Calculated properties

Crystal; Space group; System; Method; net spin magnetisation per cell [μB]; Largest on-site spin moment [μB]
trigonal Ba₅Nb₄O₁₅; P-3m1; Pd atom occupying a Nb lattice site (Pd(Nb)) (3-fold site), 1/4 substitution; optB88-vdW; 1.001; 0.257
monoclinic ScIn₂AlO₆; C2/m; As atom occupying an O lattice site (As(O)) (3-fold site), 1/24 substitution; PBEsol; 1; 0.294